DFT results

formula; space group; theory; remark; mixing enthalpy (reference states: Fe and Mn, both in space group P6/mmm) [meV atom⁻¹]
MnFe5; P6/mmm; DFT (PBEsol); doubtful: the cell and its end members may not have kept one structure; 5.499